Calculated properties

| compound | symmetry | system | theory | remark | result |
|---|---|---|---|---|---|
| Ba-Tl compound BaTl2 | P63/mmc | - | r2SCAN+SOC | The undoped crystal's own electrons and holes change the coefficient by 10 μV/K or more up to 10²⁰ per cm³ at 300 K, up to 10²⁰ at 600 K and up to 10²¹ at 900 K, and the second set's often at heavier doping and lower temperature too. Those values, of which some even have their sign reversed, hang on the overlap, and on giving electrons and holes the same relaxation time. r2SCAN can close a real gap. HSE06 gives these bands no gap | undoped Seebeck coefficient with scattering by density of states (300 K) 22 μV/K; undoped Seebeck coefficient with scattering by density of states (600 K) 24 μV/K; undoped Seebeck coefficient with scattering by density of states (900 K) 20 μV/K |
| Mn2(PO4)Cl | Pna21 | - | r2SCAN+U and HSE06 | - | highest polar longitudinal frequency 1104 cm-1 |
| Ca4OCl6 | P63mc | - | r2SCAN meta-GGA | - | highest polar longitudinal frequency 476 cm-1 |
| BaBiVO5 (barium bismuth vanadium oxide) | P-1 | electrons in the conduction band | HSE06+SOC | - | highest power factor over relaxation time (300 K) 10 ×10¹⁰ W/(m K² s); highest power factor over relaxation time (600 K) 15 ×10¹⁰ W/(m K² s); highest power factor over relaxation time (900 K) 15 ×10¹⁰ W/(m K² s) |
| Ag2In2TeS3 | C2 | - | r2SCAN+rVV10 and r2SCAN | - | elastic constant (C11) 74.2 GPa; elastic constant (C12) 49.0 GPa; elastic constant (C13) 44.5 GPa; elastic constant (C22) 63.0 GPa; elastic constant (C23) 50.7 GPa; elastic constant (C33) 75.3 GPa |
| double perovskite NaGdMgWO6 | - | - | r2SCAN and HSE06 | - | highest polar longitudinal frequency 900 cm-1 |
| BaB4S7 | Pmn21 | - | r2SCAN meta-GGA | - | switching barrier upper bound 145 meV/atom; polar well depth upper bound 84.0 meV/atom; ideal switching field upper bound 56.7 MV/cm; non-polar reference's energy above the crystal 84.0 meV/atom |
| Bi2AsS2 | C2/m | - | r2SCAN+SOC | The undoped crystal's own electrons and holes change the coefficient by 10 μV/K or more up to 10¹⁹ per cm³ at 300 K, up to 10¹⁹ at 600 K and up to 10²⁰ at 900 K, and the second set's often at heavier doping and lower temperature too. Those values, of which some even have their sign reversed, hang on the gap, and on giving electrons and holes the same relaxation time. r2SCAN usually makes a gap too narrow. HSE06 gives these bands a gap of 0.12 eV | undoped Seebeck coefficient with scattering by density of states (300 K) 62 μV/K; undoped Seebeck coefficient with scattering by density of states (600 K) 40 μV/K; undoped Seebeck coefficient with scattering by density of states (900 K) 19 μV/K |